## Ga1 Pt4 Zn3 (I4/mmm, No. 139), (100)-oriented surface, 4.0 Å thin film
HSE06 results
calculated electronic band gap: 0.00 eV

## Ni3Sn-type Ti3In, substitutional zinc impurity at the indium site, 1-in-6 replacement
HSE06 results
density of states within about 0.4 eV of the Fermi energy: 0.731 states/eV per atom

## C2 Ge17 Si1 (Cm, No. 8), near configuration
r²SCAN results
shortest Si···Si pair distance d_min: 2.349 angstrom

## Ge1 Pt1 Te1 (Pca21, No. 29), (010)-oriented surface, 6.3 Å thin film
GGA-PBEsol results
electron affinity: 4.59 eV

## YPt2Cu (P4/mmm)
r²SCAN results
cell length a: 4.128 angstrom
length of lattice vector c: 3.918 angstrom

## kesterite AgCuZnSnSe4, substitutional bismuth impurity at the tin site, 1-in-4 replacement
HSE06 results
remark: doubtful: it includes the strain energy of another functional's geometry
substitution energy: 1.36 eV

## Cd1 Ge1 S4 Tl2 (I-42m, No. 121), (001)-oriented surface, 6.5 Å thin film
SevenNet-l3i5 (machine-learned potential) results
γ_surf: 0.52 J/m²

## PtNi2CuAl4 (Pmmm)
HSE06 results
density of states within about 0.4 eV of the Fermi energy: 0.246 states/eV per atom

## Mo7 Nb1 Ta1 (Fmm2, No. 42)
GGA-PBEsol results
calculated electronic band gap: 0.00 eV

## O6 Pb2 Ru1 Ta1 (R-3, No. 148), (11-20)-oriented surface, 5.6 Å thin film
r²SCAN+rVV10 results
remark: doubtful: it includes the strain energy of another functional's geometry
γ_surf: 1.03 J/m²

## TiV (P4/nmm)
r²SCAN results
cell volume per atom: 15.3 Å³ per atom

## cubic CaSiO3 perovskite (Pm-3m), Co substituting for Ca, 1 in 7
HISS results
net spin magnetization integrated over the cell: 3 Bohr magnetons
largest atomic spin magnetic moment: 2.845 Bohr magnetons

## Bi1 K1 O2 (C2/c, No. 15), (100)-oriented surface, 6.4 Å thin film
GGA-PBEsol results
γ_surf: 0.45 J/m²

## Ca1 Rh4 Sn2 Y1 (P-6m2, No. 187)
PET-OMat-S (machine-learned potential) results
Voigt–Reuss–Hill shear modulus: 36.43 GPa
Hill-averaged Young's modulus: 95.31 GPa
elastic stiffness constant C11: 166.3 GPa
elastic stiffness constant C12: 86.10 GPa
elastic stiffness constant C13: 49.46 GPa
elastic stiffness constant C33: 92.86 GPa

## Al1 Au3 Ga2 (Pmmn, No. 59), (001)-oriented surface, 10.5 Å thin film
N12 results
vacuum work function: 3.91 eV

## γ2-Mn5Al8 (R3m), Mg substituting for Mn (next to 6 Al and 6 Mn), 1 in 10
HSE06 results
remark: doubtful
net spin magnetization integrated over the cell: 29.89 Bohr magnetons